First-principles data

With DD-r²SCANH with spin-orbit coupling, we obtain for Cu₂GaBSe₄ (space group I4̄) a DD-r2SCANH minimum direct gap minus fundamental gap of 0.00 eV.
With DD-r²SCANH with spin-orbit coupling, we obtain for hafnon (hafnium silicate) a DD-r2SCANH minimum direct gap minus fundamental gap of 0.40 eV.
With DD-r²SCANH with spin-orbit coupling, we obtain for Ag₂InGaS₄ (space group I4̄) a DD-r2SCANH minimum direct gap minus fundamental gap of 0.00 eV.
With DD-r²SCANH with spin-orbit coupling, we obtain for InB₃O₆ (space group C2) a DD-r2SCANH minimum direct gap minus fundamental gap of 0.35 eV.
Calculations on Ba₃Ta₂O₈ (space group R3̄m) with DD-r²SCANH with spin-orbit coupling yield a DD-r2SCANH minimum direct gap minus fundamental gap of 0.04 eV.
Calculations on wurtzite-stannite copper cadmium germanium sulfide (space group Pmn2₁) with DD-r²SCANH with spin-orbit coupling yield a DD-r2SCANH minimum direct gap minus fundamental gap of 0.00 eV.
Calculations on SrMg₂O₃ (space group P3̄m1) with DD-r²SCANH with spin-orbit coupling yield a DD-r2SCANH minimum direct gap minus fundamental gap of 0.41 eV.
Calculations on Hf3GeO8 (space group I-42m) with DD-r²SCANH with spin-orbit coupling yield a DD-r2SCANH minimum direct gap minus fundamental gap of 0.15 eV.
With DD-r²SCANH with spin-orbit coupling, we obtain for AgCdAlTe₃ (space group I4̄2d) a DD-r2SCANH minimum direct gap minus fundamental gap of 0.00 eV.